Computed values

## ZrF3 + HF abstraction channel of the gas-phase H + ZrF4 reaction
transition-state theory with Eckart tunneling on r²SCAN-D4//ωB97X-D3(BJ) results
remark: not checked against measurements
common logarithm of the high-pressure limiting rate coefficient in cm³ molecule⁻¹ s⁻¹ at 100 °C: -20.7
common logarithm of the high-pressure limiting rate coefficient in cm³ molecule⁻¹ s⁻¹ at 200 °C: -18.3
common logarithm of the high-pressure limiting rate coefficient in cm³ molecule⁻¹ s⁻¹ at 300 °C: -16.8
common logarithm of the high-pressure limiting rate coefficient in cm³ molecule⁻¹ s⁻¹ at 400 °C: -15.7

## GaN in P6_3mc, 1/3[1-100](0001) slip, cut through the narrowly spaced double layer, i.e. the glide set
r2SCAN results
modulus of the Burgers vector for this slip: 1.838 Å